Computed values

PBEsol predicts that the α-TiO (010) surface (8.3 Å film) has a DOS within ~0.2 eV of E_F of 0.403 states/eV per atom. LDA gives the orthorhombic CoNi3B2 (110) surface [Fmm2] (7.3 Å film) a DOS within ~0.2 eV of E_F of 0.955 states/eV per atom, a spin polarization near the Fermi level of -30.43 % and a largest on-site spin moment of 0.906 μB. r2SCAN+rVV10 predicts that orthorhombic Cu2GeSe3 [Imm2] has a DOS within ~0.2 eV of E_F of 0.152 states/eV per atom. WC predicts that the L12 Fe3Pt (111) surface (8.5 Å film) has a DOS within ~0.2 eV of E_F of 1.287 states/eV per atom, a spin polarization near the Fermi level of -53.40 % and a largest on-site spin moment of 2.730 μB. vdW-DF2 predicts that the monoclinic WMo2 (010) surface [C2/m] (8.9 Å film) has a DOS within ~0.2 eV of E_F of 0.905 states/eV per atom. PBEsol predicts that the orthorhombic ordered Zr0.5Ti0.5Si (010) surface [Pmn2_1] (6.8 Å film) has a DOS within ~0.2 eV of E_F of 0.585 states/eV per atom. BLYP gives the (100) surface of WMo4 [C2/m] (19.4 Å film) a DOS within ~0.2 eV of E_F of 0.718 states/eV per atom. r2SCAN predicts that a thin (010)-oriented layer of NiSi2P3 (about 11 Å thick (on the ordered crystal's own axes), with As for the outermost P) has a DOS within ~0.2 eV of E_F of 0.387 states/eV per atom. r2SCAN gives cubic AgPdAl2 [Fm-3m] a DOS within ~0.2 eV of E_F of 0.197 states/eV per atom and a ⟨v_F⟩ of 13.17 10⁵ m/s. vdW-DF-cx predicts that the orthorhombic LaBi2 (110) surface [Cmce] (4.6 Å film) (remark: doubtful) has a DOS within ~0.2 eV of E_F of 0.284 states/eV per atom. PBEsol predicts that the WC-type NbN (11-20) surface (5.9 Å film) has a DOS within ~0.2 eV of E_F of 0.598 states/eV per atom. PBEsol gives the orthorhombic TiCoSi (010) surface [Pnma] (5.5 Å film) a DOS within ~0.2 eV of E_F of 0.767 states/eV per atom.